DFT results

| Formula | Symmetry | Functional | Result |
|---|---|---|---|
| ZrSn<sub>3</sub>S<sub>8</sub> | R-3m | SevenNet-0+D3(BJ) (machine-learned potential) | Hill-averaged shear modulus G<sub>H</sub> 19.60 GPa; Young's modulus E in the Hill approximation 50.24 GPa; elastic tensor component C<sub>11</sub> 71.46 GPa; elastic tensor component C<sub>12</sub> 26.98 GPa; elastic tensor component C<sub>13</sub> 20.92 GPa; elastic tensor component C<sub>33</sub> 65.63 GPa |
| GaAl<sub>2</sub>InO<sub>6</sub> | Pm | MACE-MPA-0 (machine-learned potential) | Hill-averaged shear modulus G<sub>H</sub> 87.55 GPa; Young's modulus E in the Hill approximation 226.7 GPa; highest zone-center phonon frequency of the computed cell 720.1 cm^-1; mixing enthalpy with respect to Pm GaAl<sub>3</sub>O<sub>6</sub> and Pm GaIn<sub>3</sub>O<sub>6</sub> -27.29 meV per atom; Poisson's ratio (Hill) 0.294; v<sub>L</sub> (polycrystal) 7.538 km s⁻¹ |